Simulation summary

N2VW [P6_3/mmc]; PET-OMat-S (machine-learned potential); isotropic shear modulus μ (Hill approximation): 252.0 GPa; Young's modulus E in the Hill approximation: 613.7 GPa; stiffness matrix element C11: 650.9 GPa; stiffness matrix element C12: 211.9 GPa; stiffness matrix element C13: 183.1 GPa; stiffness matrix element C33: 812.0 GPa